DFT results

Ti₂GaC MAX phase (P6₃/mmc, No. 194), Sc_Ti, 1/16 substitution by HSE06 (remark: doubtful: it includes the strain energy of another functional's geometry) => substitutional energy 0.69 eV